{"formula": "monoclinic HfO2", "sg": "P21/c", "case": "W on Hf's site next to Zr on Hf's site, charge +1, spin 1/2, about C1 symmetry, nucleus: O with 1 W at 1.91 Å and 2 Hf at 2.15 to 2.19 Å, 1.91 Å from the atom with the most spin", "xc": "hybrid DFT (HSE06)", "net p spin on the atom (in its PAW sphere) [electrons]": 0.002}